Simulation summary

Compound  Symmetry  Theory  Lattice constant a [Å]  Lattice constant c [Å]
ordered YTiGe0.5Si0.5  P4mm, tetragonal  LDA  3.959  7.484